Formula	Symmetry	Method	Calculated minimum vertical band gap [eV]
2H-LiTaS2	No. 194	r²SCAN	1.770
Na5CuAs2	No. 166	HSE12s	1.198
Pb2ZnWO6	No. 225	HSE06@PBE	3.850
HfSe3	No. 11	HSE03	1.141